First-principles data

Si6C5Ge [Pm] by DFT-r2SCAN -> mean density of states in a window of roughly ±0.4 eV centred on EF 0.074 states/eV per atom
MoWS3 [Pm] by DFT-r2SCAN -> mean density of states in a window of roughly ±0.4 eV centred on EF 0.359 states/eV per atom, energy relative to the composition-weighted average of Mo2S3 and W2S3 in their P21/m forms -8.104 meV per atom